Crystal & Case & Theory & Remark & Result \\
\hline
Hf-doped stepped Mo(321) (one dopant atom on the Mo site 4.0 Å below the surface) & - & BEEF-vdW on rescaled rev-vdW-DF2 geometries & the same calculation in rev-vdW-DF2 missed its lab check on pure metals & E$_f$(Hf_Mo) with respect to solid Hf and Mo -0.42 eV \\
wurtzite Ga$_{0.75}$Sc$_{0.25}$N with charge-compensating vacancies on 4.17% of cation sites and 4.17% of N sites & fully relaxed, single Ga$_{34}$Sc$_{12}$N$_{46}$ SQS & hybrid DFT (HSE06) & not checked against measurements & low-frequency dielectric constant for E ⊥ c, clamped cell 10.95; c-axis static dielectric constant, strain-clamped 12.86 \\
Ag diffusion in fcc Au (bulk) & - & DFT (r2SCAN) & this method missed its lab check & Ag_Au–V_Au pair migration barrier 0.56 eV \\
gas-phase dissociation AlMe(acac) → AlMe + acac & acac: acetylacetonato & r²SCAN-D4//ωB97X-D3(BJ) & not checked against measurements & bond cleavage energy at 0 K 4.31 eV \\
first intermediate in the aqueous cleavage of the Si-O bond of Si(OH)2F-OSi(OH)3 (a cluster model of SiO2) by H2O2 (keeping its O-O bond) & 3 further explicit waters, etchant at 1 mol/L, associative path; at this point: adduct & ωB97M-V/SMD//B3LYP-D4 & - & bond order (Wiberg) of the Si–O linkage to the departing fragment 0.65; intrinsic atomic orbital partial charge on the central silicon atom 1.91 e; IAO partial charge of the leaving oxygen atom -1.02 e \\
amorphous In-Ga-Zn oxide (In:Ga:Zn = 3:1:1) & random atom, defect-free & HSE06 ΔSCF on r²SCAN geometries & not checked against measurements; a learned potential made the glass & O 1s XPS binding-energy shift from the element's mean in the defect-free film (32-site average) 0.01 eV; O 1s core-level shift (CLS) from the mean O 1s BE of the defect-free film, minimum across 32 sites -0.76 eV; O 1s chemical shift with respect to the average O 1s binding energy in the defect-free film, highest of 32 sites 0.98 eV; O 1s XPS BE shift variability between sites (1 SD, n = 32) 0.41 eV; average O 1s BE shift for the 8 sites with 2 In and 1 Ga nearest neighbors (vs. the O mean in the defect-free film) -0.04 eV; O 1s ⟨ΔE$_b$⟩ over the 3 sites with bonds to 2 In, 1 Ga and 1 Zn (zero at the mean O binding energy of the film without defects) 0.27 eV \\
low-density a-InGaZnO$_4$ containing one V_O, ρ = 5.53 g cm⁻³ & simulation cell of 168 atoms, sample ID 3 & HISS + transition-state theory with r²SCAN prefactors & a learned potential made the glass; not checked against measurements; corrected for the glass's own relaxation & log10(D [cm²/s]) (q = +2, T = 100 °C) -20.2; log10(D [cm²/s]) (q = +2, T = 200 °C) -15.7; log10(D [cm²/s]) (q = +2, T = 300 °C) -12.9; log10(D [cm²/s]) (q = +2, T = 400 °C) -11.1 \\
CH incorporated substitutionally on the tellurium sublattice of a free-standing GaTe monolayer & - & hybrid DFT (HSE06) & - & lowest-energy charge state for a mid-gap Fermi level -1 e; most positive stable charge state 0.00 e; most negative thermodynamically stable charge -1 e \\
antipolar orthorhombic Pbca ZrO$_2$ with cation fractions of 3.12% gallium and 3.12% tantalum & fully relaxed, single Zr$_{30}$GaTaO$_{64}$ SQS & DFT (r2SCAN) & not checked against measurements & ΔE relative to the polar Pca2_1 phase -3.7 meV per formula unit \\
2,2,6,6-tetramethyl-3,5-heptanedione (enol) adsorbed on α-cristobalite SiO2(101) with 2.4 OSiMe3 and 2.4 OH per nm² & adsorbed without dissociation, 0.61/nm² & r²SCAN+rVV10 & one of several forms of this termination & net charge of the adsorbed species by Bader partitioning 0.02 e; vacuum-level change caused by the adsorbate -0.63 eV \\
zb-Al$_{0.75}$Sc$_{0.25}$N:In with In on 4.17% of cation sites & fully relaxed, single Al$_{34}$Sc$_{12}$In$_2$N$_{48}$ SQS & r²SCAN+rVV10 & - & effective coordination number of N 3.8; mean N bond length 1.941 Å \\
bare (110) face of RuAl & surface Ru atom (bonded to 6 Al and 4 Ru, and to N of the adsorbate; 0.2 Å above the adsorbate-free surface's top heavy atom) beside intact adsorbed NF3, areal coverage of 1.00 per square nanometer & r²SCAN+rVV10 & at best metastable, as a reacted form is lower & distance from Ru to its nearest bonded Al neighbour 2.58 Å; longest Ru-Al bond distance 2.70 Å; shortest Ru–Ru bond length 2.99 Å; maximum bond distance r$_{max}$(Ru–Ru) 3.09 Å; d(Ru–N_ads) 2.01 Å \\